Computed values

At the transition-state theory on r2SCAN+rVV10 level, the reaction HfCl4 → HfCl3* + Cl* at a full inhibitor layer of butylamine (bound by BuNH2 → C4H10N* + ½ H2; 6.1 per nm²) on bare W(110) (1.48 nm² cell, gas at 10 Pa) (remark: not checked against measurements; a higher saddle may lie on the way; from a constrained structure, not a true saddle; the top may be a constrained point on the way into the layer; with estimated vibrations) shows a Arrhenius activation energy of the reaction from the adsorbed state (250 °C) of 3.12 eV, a log10 of the prefactor of the reaction from the adsorbed state in s⁻¹ (250 °C) of 11.8, a log10 of the rate constant of the reaction from the adsorbed state in s⁻¹ (250 °C) of -18.3, a log10 of the reverse rate constant in s⁻¹ (250 °C) of -0.3 and a log10 of the forward rate per site in s⁻¹, ignoring the reverse reaction (250 °C) of -28.4.
According to transition-state theory on optB88-vdW//r2SCAN+rVV10, the reaction HfCp2Cl2 → Hf(C5H5)2Cl* + Cl* (HfCp2Cl2 = dichlorobis(cyclopentadienyl)hafnium) at a full inhibitor layer of bis(dimethylamino)dimethylsilane (bound by SiMe2(NMe2)2 → SiC6H17N2* + ½ H2; 1.9 per nm²), less one molecule per cell, on clean (0001) surface of ruthenium (1.57 nm² supercell, gas pressure 10 Pa) (remark: not checked against measurements; from a constrained structure, not a true saddle; with estimated vibrations) has a Arrhenius activation energy of the reaction from the adsorbed state (250 °C) of 1.06 eV, a log10 of the rate constant of the reaction from the adsorbed state in s⁻¹ (250 °C) of 2.9, a log10 of the reverse rate constant in s⁻¹ (250 °C) of 9.3 and a log10 of the forward rate per site in s⁻¹, ignoring the reverse reaction (250 °C) of 1.0.